DFT results

formula	symmetry	functional	density of states within about 0.2 eV of the Fermi level [states/eV per atom]
PdCo2Ge2	P4/mbm	r2SCAN	0.546